HSE06 predicts that a (010) slab of NbMoAl6 (C2/m, monoclinic) (7.7 Å thin film) has a net moment of 0.03 μB/atom.
PBEsol gives Au4Ag7Sb (C2/m, monoclinic) (remark: without LO-TO splitting) a top optical phonon of 160 cm-1.
r2SCAN predicts that BaVNiAs2 (I-4m2, tetragonal) has a density of states within about 0.4 eV of the Fermi level of 0.501 states/eV per atom, a spin polarisation near the Fermi level of 40.23 % and a largest spin moment on one atom of 1.618 μB.
r2SCAN predicts that the neutral tellurium vacancy in Pb2CdSe2Te (Immm, orthorhombic) (30-atom supercell) has a mean outward shift of the defect site's first shell of neighbours of -0.091 Å and a largest shift of a host atom of 0.274 Å.
r2SCAN predicts that a (100) slab of TaW4Mo4 (I4/mmm, tetragonal) (14.2 Å thin film) has a work function of 4.11 eV.
optB88-vdW gives TiVO3 (R3c, rhombohedral) a largest spin moment on one atom of 1.931 μB.
r2SCAN gives Cu substituting for In in CsCl-type RhIn (Pm-3m) (1 in 16) a density of states within about 0.4 eV of the Fermi level of 0.396 states/eV per atom.
AK13 predicts that a cobalt substitutional (site 1 of 2) in graphite (carbon) (P63/mmc, hexagonal) (Co doping level: 3.57%) has a calculated gap between filled and empty levels of 0.000 eV.
HISS gives Pb substituting for Sn (next to 3 Ge and 1 Sn) in Sn2Ge3 (Cm) (1 in 12) a density of states within about 0.4 eV of the Fermi level of 0.025 states/eV per atom.
MACE-MPA-0 (machine-learned potential) gives a gold-on-silver substitution in AgCd2GaS4 (Pmn21, orthorhombic) (on 1 of 4 sublattice sites) a substitution energy of 0.66 eV.
PET-OMat-S (machine-learned potential) predicts that Pt3Al2 (P63/mmc, hexagonal) (remark: without LO-TO splitting) has a top optical phonon of 423 cm-1.
DD-r²SCANH predicts that YScO3 (Imma) has a calculated widest gap near the Fermi level of 6.189 eV and a calculated gap between filled and empty levels of 6.189 eV. As measured, YScO3 (phase not stated) has a band gap of 5.8 eV (film, co-sputtered on Ge).